First-principles data

* Fr2AgAsCl6 (Fm-3m): PET-MAD-S 1.6+D3(BJ) (machine-learned potential) (remark: without LO-TO splitting) highest Γ-point phonon frequency 259 cm^-1